monoclinic Li₂UO₄ (space group C2/m), temperature: 300 by GGA-PBEsol => τ_4ph⁻¹/τ_tot⁻¹ of heat-carrying modes (300 K, BTE, PBEsol) 9 %, MFP above which phonons contribute half of κ_L at 300 K from the Boltzmann transport equation with PBEsol 40.7 nm
monoclinic ScTaO₄ (space group C2/m), temperature: 300 by GGA-PBEsol => τ_4ph⁻¹/τ_tot⁻¹ of heat-carrying modes (300 K, BTE, PBEsol) 6 %, MFP above which phonons contribute half of κ_L at 300 K from the Boltzmann transport equation with PBEsol 47.9 nm
hexagonal AlRhO₃ (space group P6₃/mmc), temperature: 300, grain: 20 by GGA-PBEsol => τ_4ph⁻¹/τ_tot⁻¹ of heat-carrying modes (300 K, BTE, PBEsol) 2 %, MFP above which phonons contribute half of κ_L at 300 K from the Boltzmann transport equation with PBEsol 112.3 nm
half-Heusler NbRuSb (space group F-43m), temperature: 300 by GGA-PBEsol => τ_4ph⁻¹/τ_tot⁻¹ of heat-carrying modes (300 K, BTE, PBEsol) 3 %, MFP above which phonons contribute half of κ_L at 300 K from the Boltzmann transport equation with PBEsol 69.2 nm, lattice thermal conductivity enhancement on complete isotopic purification at 300 K (PBEsol) 2.8 %
tetragonal CoNbO₄ (space group I4₁md), temperature: 300 by GGA-PBEsol => τ_4ph⁻¹/τ_tot⁻¹ of heat-carrying modes (300 K, BTE, PBEsol) 4 %, MFP above which phonons contribute half of κ_L at 300 K from the Boltzmann transport equation with PBEsol 39.7 nm